harmonic transition-state theory on optB88-vdW//rev-vdW-DF2 gives transfer of CH3CH from adsorbed Ru(CH3CH) to the Ru(10-15) surface, leaving a Ru adatom (remark: the same calculation in rev-vdW-DF2 missed its lab check on barriers) a log10 of the forward rate constant in s⁻¹ (200 °C) of 5.9, a log10 of the forward rate constant in s⁻¹ (300 °C) of 7.1, a log10 of the forward rate constant in s⁻¹ (400 °C) of 8.0 and a log10 of the backward rate constant in s⁻¹ (300 °C, per site at unit coverages) of 7.0.

harmonic transition-state theory on rev-vdW-DF2 gives loss of a C atom from CHCC* to the Mo(111) surface, leaving CHC* + C* (remark: this method missed its lab check on barriers) a log10 of the forward rate constant in s⁻¹ (200 °C) of 1.0, a log10 of the forward rate constant in s⁻¹ (300 °C) of 3.1, a log10 of the forward rate constant in s⁻¹ (400 °C) of 4.5 and a log10 of the backward rate constant in s⁻¹ (300 °C, per site at unit coverages) of 1.0.